Relaxed structures from a DFT study of these cases:
- Pt (Fm-3m)
- pseudomorphic Pt on bare cubic TaN(100)

They can include metastable forms and reference structures, such as a clean host or a free molecule. Learned potentials proposed many of the starting structures, and made any amorphous part.

Whole layers (N3PtTa3, net moment 0.1 μB), relaxed in r2SCAN+rVV10 with the first 2 atoms held:
7
Lattice="3.1022 0 0 0 3.1022 0 0 0 26.5" pbc="T T F"
Ta 0 0 2
N 1.551 1.551 2
N 3.1 3.1 4.13
Ta 1.549 1.549 4.191
N 1.552 1.552 6.264
Ta 0.003 0.003 7.121
Pt 1.553 1.553 8.871

Whole layers (N3PtTa3), relaxed in r2SCAN+rVV10 with the first 2 atoms held:
7
Lattice="3.1022 0 0 0 3.1022 0 0 0 26.5" pbc="T T F"
Ta 0 0 2
N 1.551 1.551 2
Ta 1.939 1.939 4.106
N 0.401 0.401 4.406
N 1.935 1.935 6.332
Ta 0.345 0.345 6.688
Pt 0.5 0.5 9.018

Whole layers (N3PtTa3), relaxed in r2SCAN+rVV10 with the first 2 atoms held:
7
Lattice="3.1022 0 0 0 3.1022 0 0 0 26.5" pbc="T T F"
Ta 0 0 2
N 1.551 1.551 2
Ta 1.952 1.95 4.173
N 0.42 0.422 4.545
N 1.967 1.981 6.323
Ta 0.39 0.382 6.829
Pt 0.452 1.894 8.882

Whole layers (N3PtTa3), relaxed in r2SCAN+rVV10 with the first 2 atoms held:
7
Lattice="3.1022 0 0 0 3.1022 0 0 0 26.5" pbc="T T F"
Ta 0 0 2
N 1.551 1.551 2
Ta 1.538 1.549 4.131
N 3.087 3.1 4.245
N 1.535 1.549 6.268
Ta 3.087 3.1 6.873
Pt 3.086 1.549 8.88

Whole layers (N3PtTa3), relaxed in PBEsol with the first 2 atoms held:
7
Lattice="3.1022 0 0 0 3.1022 0 0 0 26.5" pbc="T T F"
Ta 0 0 2
N 1.551 1.551 2
Ta 1.551 1.55 4.128
N 0 3.101 4.216
N 1.551 1.55 6.256
Ta 0 0.001 6.834
Pt 3.102 1.553 8.843

Whole layers (N3PtTa3), relaxed in rev-vdW-DF2 with the first 2 atoms held:
7
Lattice="3.1022 0 0 0 3.1022 0 0 0 26.5" pbc="T T F"
Ta 0 0 2
N 1.551 1.551 2
Ta 1.551 1.549 4.149
N 0 3.1 4.242
N 1.551 1.547 6.297
Ta 3.101 3.097 6.904
Pt 3.102 1.545 8.933

Whole layers (N3PtTa3), relaxed in rev-vdW-DF2 with the first 2 atoms held:
7
Lattice="3.1022 0 0 0 3.1022 0 0 0 26.5" pbc="T T F"
Ta 0 0 2
N 1.551 1.551 2
Ta 1.938 1.934 4.241
N 0.411 0.41 4.677
N 1.955 1.969 6.408
Ta 0.376 0.381 6.914
Pt 0.458 1.904 8.997

Whole layers (N3PtTa3), relaxed in RPBE with the first 2 atoms held:
7
Lattice="3.1022 0 0 0 3.1022 0 0 0 26.5" pbc="T T F"
Ta 0 0 2
N 1.551 1.551 2
Ta 1.553 1.549 4.172
N 0.003 3.1 4.248
N 1.557 1.55 6.358
Ta 0.006 3.101 7.011
Pt 3.1 1.552 9.063

Whole layers (N3PtTa3), relaxed in RPBE with the first 2 atoms held:
7
Lattice="3.1022 0 0 0 3.1022 0 0 0 26.5" pbc="T T F"
Ta 0 0 2
N 1.551 1.551 2
Ta 1.924 1.923 4.336
N 0.402 0.4 4.855
N 1.947 1.959 6.546
Ta 0.371 0.381 7.064
Pt 0.474 1.903 9.188

Whole layers (N3Pt2Ta3), relaxed in r2SCAN+rVV10 with the first 2 atoms held:
8
Lattice="3.1022 0 0 0 3.1022 0 0 0 26.5" pbc="T T F"
Ta 0 0 2
N 1.551 1.551 2
Ta 1.956 1.955 4.215
N 0.407 0.406 4.737
N 1.952 1.95 6.479
Ta 0.372 0.371 6.881
Pt 1.822 1.824 8.643
Pt 0.342 0.342 10.331

Whole layers (N3Pt2Ta3), relaxed in r2SCAN+rVV10 with the first 2 atoms held:
8
Lattice="3.1022 0 0 0 3.1022 0 0 0 26.5" pbc="T T F"
Ta 0 0 2
N 1.551 1.551 2
Ta 1.922 1.922 4.101
N 0.382 0.382 4.369
N 1.932 1.932 6.321
Ta 0.357 0.357 6.684
Pt 0.391 0.391 9.057
Pt 1.943 1.943 10.603

Whole layers (N3Pt2Ta3), relaxed in r2SCAN+rVV10 with the first 2 atoms held:
8
Lattice="3.1022 0 0 0 3.1022 0 0 0 26.5" pbc="T T F"
Ta 0 0 2
N 1.551 1.551 2
Ta 1.551 1.551 4.125
N 0 0 4.426
N 1.551 1.551 6.298
Ta 0 0 6.788
Pt 1.551 1.551 8.547
Pt 0 0 10.197

Whole layers (N3Pt2Ta3), relaxed in PBEsol with the first 2 atoms held:
8
Lattice="3.1022 0 0 0 3.1022 0 0 0 26.5" pbc="T T F"
Ta 0 0 2
N 1.551 1.551 2
Ta 1.551 1.551 4.113
N 0 0 4.398
N 1.551 1.551 6.296
Ta 0 0 6.694
Pt 1.551 1.551 8.443
Pt 0 0 10.083

Whole layers (N3Pt2Ta3), relaxed in PBEsol with the first 2 atoms held:
8
Lattice="3.1022 0 0 0 3.1022 0 0 0 26.5" pbc="T T F"
Ta 0 0 2
N 1.551 1.551 2
Ta 1.91 1.91 4.196
N 0.357 0.357 4.699
N 1.893 1.893 6.451
Ta 0.33 0.33 6.833
Pt 1.847 1.847 8.583
Pt 0.322 0.322 10.244

Whole layers (N3Pt2Ta3), relaxed in rev-vdW-DF2 with the first 2 atoms held:
8
Lattice="3.1022 0 0 0 3.1022 0 0 0 26.5" pbc="T T F"
Ta 0 0 2
N 1.551 1.551 2
Ta 1.551 1.551 4.143
N 0 0 4.33
N 1.551 1.551 6.291
Ta 0 0 6.886
Pt 1.551 1.551 8.738
Pt 0 0 10.411

Whole layers (N3Pt2Ta3), relaxed in rev-vdW-DF2 with the first 2 atoms held:
8
Lattice="3.1022 0 0 0 3.1022 0 0 0 26.5" pbc="T T F"
Ta 0 0 2
N 1.551 1.551 2
Ta 1.907 1.907 4.244
N 0.354 0.354 4.793
N 1.897 1.897 6.536
Ta 0.333 0.333 6.938
Pt 1.833 1.833 8.726
Pt 0.321 0.321 10.451

Whole layers (N3Pt2Ta3), relaxed in RPBE with the first 2 atoms held:
8
Lattice="3.1022 0 0 0 3.1022 0 0 0 26.5" pbc="T T F"
Ta 0 0 2
N 1.551 1.551 2
Ta 1.551 1.551 4.291
N 0 0 4.933
N 1.551 1.551 6.691
Ta 0 0 7.095
Pt 1.551 1.551 8.924
Pt 0 0 10.709

Whole layers (N3Pt2Ta3), relaxed in RPBE with the first 2 atoms held:
8
Lattice="3.1022 0 0 0 3.1022 0 0 0 26.5" pbc="T T F"
Ta 0 0 2
N 1.551 1.551 2
Ta 1.864 1.864 4.286
N 0.305 0.305 4.884
N 1.852 1.852 6.639
Ta 0.29 0.29 7.051
Pt 1.797 1.797 8.881
Pt 0.279 0.279 10.662

Whole layers (N3Pt3Ta3, net moment 0.7 μB), relaxed in r2SCAN+rVV10 with the first 2 atoms held:
9
Lattice="3.1022 0 0 0 3.1022 0 0 0 26.5" pbc="T T F"
Ta 0 0 2
N 1.551 1.551 2
Ta 1.951 1.953 4.207
N 0.4 0.402 4.734
N 1.939 1.941 6.495
Ta 0.369 0.372 6.867
Pt 1.861 1.863 8.666
Pt 0.354 0.358 10.452
Pt 1.912 1.916 11.924

Whole layers (N3Pt3Ta3), relaxed in r2SCAN+rVV10 with the first 2 atoms held:
9
Lattice="3.1022 0 0 0 3.1022 0 0 0 26.5" pbc="T T F"
Ta 0 0 2
N 1.551 1.551 2
Ta 1.915 1.915 4.097
N 0.376 0.376 4.345
N 1.919 1.919 6.314
Ta 0.341 0.341 6.676
Pt 0.394 0.394 9.063
Pt 1.948 1.948 10.601
Pt 0.401 0.401 12.132

Whole layers (N3Pt3Ta3, net moment 0.6 μB), relaxed in r2SCAN+rVV10 with the first 2 atoms held:
9
Lattice="3.1022 0 0 0 3.1022 0 0 0 26.5" pbc="T T F"
Ta 0 0 2
N 1.551 1.551 2
Ta 1.551 1.551 4.247
N 0 0 4.861
N 1.551 1.551 6.599
Ta 0 0 6.973
Pt 1.551 1.551 8.772
Pt 0 0 10.56
Pt 1.551 1.551 12.028

Whole layers (N3Pt3Ta3), relaxed in PBEsol with the first 2 atoms held:
9
Lattice="3.1022 0 0 0 3.1022 0 0 0 26.5" pbc="T T F"
Ta 0 0 2
N 1.551 1.551 2
Ta 1.549 1.549 4.121
N 3.1 3.1 4.186
N 1.548 1.548 6.312
Ta 3.099 3.099 6.612
Pt 3.096 3.096 9.006
Pt 1.545 1.545 10.524
Pt 3.096 3.096 12.038

Whole layers (N3Pt3Ta3), relaxed in rev-vdW-DF2 with the first 2 atoms held:
9
Lattice="3.1022 0 0 0 3.1022 0 0 0 26.5" pbc="T T F"
Ta 0 0 2
N 1.551 1.551 2
Ta 1.551 1.551 4.137
N 0 0 4.231
N 1.551 1.551 6.352
Ta 0 0 6.715
Pt 0.001 0.001 9.109
Pt 1.552 1.552 10.695
Pt 0.001 0.001 12.268

Whole layers (N3Pt3Ta3), relaxed in RPBE with the first 2 atoms held:
9
Lattice="3.1022 0 0 0 3.1022 0 0 0 26.5" pbc="T T F"
Ta 0 0 2
N 1.551 1.551 2
Ta 1.554 1.554 4.154
N 0.003 0.003 4.263
N 1.555 1.555 6.411
Ta 0.004 0.004 6.836
Pt 0.003 0.003 9.241
Pt 1.555 1.555 10.906
Pt 0.004 0.004 12.529

Whole layers (N3Pt3Ta3), relaxed in RPBE with the first 2 atoms held:
9
Lattice="3.1022 0 0 0 3.1022 0 0 0 26.5" pbc="T T F"
Ta 0 0 2
N 1.551 1.551 2
Ta 1.931 1.931 4.266
N 0.403 0.403 4.735
N 1.947 1.947 6.581
Ta 0.369 0.369 6.952
Pt 0.455 0.455 9.405
Pt 2.013 2.013 11.069
Pt 0.466 0.466 12.688

Whole layers (N3Pt3Ta3), relaxed in r2SCAN+rVV10 with the first 2 atoms held:
9
Lattice="3.1022 0 0 0 3.1022 0 0 0 26.5" pbc="T T F"
Ta 0 0 2
N 1.551 1.551 2
Ta 1.55 1.55 4.118
N 3.101 3.101 4.234
N 1.549 1.549 6.322
Ta 3.1 3.1 6.709
Pt 3.094 3.094 9.077
Pt 1.543 1.543 10.608
Pt 3.093 3.093 12.14

Whole layers (N3Pt3Ta3), relaxed in PBEsol with the first 2 atoms held:
9
Lattice="3.1022 0 0 0 3.1022 0 0 0 26.5" pbc="T T F"
Ta 0 0 2
N 1.551 1.551 2
Ta 1.551 1.551 4.217
N 0 0 4.796
N 1.551 1.551 6.551
Ta 0 0 6.906
Pt 1.551 1.551 8.698
Pt 0 0 10.455
Pt 1.551 1.551 11.915

Whole layers (N3Pt3Ta3), relaxed in PBEsol with the first 2 atoms held:
9
Lattice="3.1022 0 0 0 3.1022 0 0 0 26.5" pbc="T T F"
Ta 0 0 2
N 1.551 1.551 2
Ta 1.904 1.904 4.187
N 0.349 0.349 4.698
N 1.883 1.883 6.469
Ta 0.323 0.323 6.821
Pt 1.856 1.856 8.614
Pt 0.317 0.317 10.37
Pt 1.872 1.872 11.831

Whole layers (N3Pt3Ta3), relaxed in rev-vdW-DF2 with the first 2 atoms held:
9
Lattice="3.1022 0 0 0 3.1022 0 0 0 26.5" pbc="T T F"
Ta 0 0 2
N 1.551 1.551 2
Ta 1.551 1.551 4.25
N 0 0 4.856
N 1.551 1.551 6.611
Ta 0 0 6.983
Pt 1.551 1.551 8.806
Pt 0 0 10.614
Pt 1.551 1.551 12.136

Whole layers (N3Pt3Ta3), relaxed in rev-vdW-DF2 with the first 2 atoms held:
9
Lattice="3.1022 0 0 0 3.1022 0 0 0 26.5" pbc="T T F"
Ta 0 0 2
N 1.551 1.551 2
Ta 1.905 1.905 4.23
N 0.35 0.35 4.778
N 1.889 1.889 6.544
Ta 0.326 0.326 6.914
Pt 1.843 1.843 8.738
Pt 0.317 0.317 10.543
Pt 1.875 1.875 12.067

Whole layers (N3Pt3Ta3), relaxed in RPBE with the first 2 atoms held:
9
Lattice="3.1022 0 0 0 3.1022 0 0 0 26.5" pbc="T T F"
Ta 0 0 2
N 1.551 1.551 2
Ta 1.551 1.551 4.281
N 0 0 4.93
N 1.551 1.551 6.713
Ta 0 0 7.082
Pt 1.551 1.551 8.945
Pt 0 0 10.814
Pt 1.551 1.551 12.389

Whole layers (N3Pt3Ta3), relaxed in RPBE with the first 2 atoms held:
9
Lattice="3.1022 0 0 0 3.1022 0 0 0 26.5" pbc="T T F"
Ta 0 0 2
N 1.551 1.551 2
Ta 1.872 1.872 4.275
N 0.313 0.313 4.874
N 1.857 1.857 6.656
Ta 0.297 0.297 7.033
Pt 1.823 1.823 8.894
Pt 0.293 0.293 10.762
Pt 1.85 1.85 12.338
